Calculated properties

Q: What does r2SCAN give for Pd3Ag (#44)?
A: The interband ε2 (3 eV) is 10 and the interband ε2 (5 eV) is 5.2.

Q: What does r2SCAN give for Gd7Pd3 (#186)?
A: The interband ε2 (0.5 eV) is 70, the interband ε2 (0.75 eV) is 45, the interband ε2 (1 eV) is 34, the interband ε2 (1.25 eV) is 28, the interband ε2 (1.5 eV) is 24 and the interband ε2 (2 eV) is 14.

Q: What does r2SCAN give for Ag15Al4Sn (#123)?
A: The interband ε2 (0.5 eV) is 56, the interband ε2 (0.75 eV) is 32, the interband ε2 (1 eV) is 19, the interband ε2 (1.25 eV) is 15, the interband ε2 (1.5 eV) is 10 and the interband ε2 (2 eV) is 8.9.

Q: What does r2SCAN give for Sr4Pd2Al3 (#12)?
A: The interband ε2 (3 eV) is 5.3 and the interband ε2 (5 eV) is 3.5.

Task: estimate the r2SCAN result for YbAlB4 (#55).
Answer: interband ε2 (3 eV) 8.6 and interband ε2 (5 eV) 8.8

Q: What does r2SCAN+rVV10 give for La2AuSb4 (#115)?
A: The interband ε2 (0.5 eV) is 28, the interband ε2 (0.75 eV) is 28, the interband ε2 (1 eV) is 21, the interband ε2 (1.25 eV) is 11, the interband ε2 (1.5 eV) is 10 and the interband ε2 (2 eV) is 9.4.

Task: estimate the r2SCAN result for Ba2PtAu (#11).
Answer: interband ε2 (0.5 eV) 8.6, interband ε2 (0.75 eV) 6.7, interband ε2 (1 eV) 6.7, interband ε2 (1.25 eV) 6.3, interband ε2 (1.5 eV) 5.2 and interband ε2 (2 eV) 13

Task: estimate the r2SCAN result for Ba4SrAu4 (#12).
Answer: interband ε2 (3 eV) 0.63 and interband ε2 (5 eV) 6.1

Q: What does r2SCAN give for Y3Ir3In2Sn (#38)?
A: The interband ε2 (0.5 eV) is 59, the interband ε2 (0.75 eV) is 48, the interband ε2 (1 eV) is 36, the interband ε2 (1.25 eV) is 25, the interband ε2 (1.5 eV) is 21 and the interband ε2 (2 eV) is 11.

Task: estimate the r2SCAN result for Hf2ZrNi2AuZn3 (Amm2).
Answer: interband ε2 (3 eV) 13 and interband ε2 (5 eV) 8.4

Task: estimate the r2SCAN result for TiRhZn (#164).
Answer: interband ε2 (0.5 eV) 60, interband ε2 (0.75 eV) 32, interband ε2 (1 eV) 34, interband ε2 (1.25 eV) 43, interband ε2 (1.5 eV) 33 and interband ε2 (2 eV) 20

Q: What does r2SCAN give for ScMgAg2 (#123)?
A: The interband ε2 (0.5 eV) is 62, the interband ε2 (0.75 eV) is 32, the interband ε2 (1 eV) is 16, the interband ε2 (1.25 eV) is 15, the interband ε2 (1.5 eV) is 12 and the interband ε2 (2 eV) is 13.